Computed values

* MgLaPtGe₂ (space group I4̄m2), Va_La×, simulation box of 25 atoms: r2SCAN meta-GGA mean outward shift of the defect site's first shell of neighbours -0.017 Å, largest shift of a host atom 0.207 Å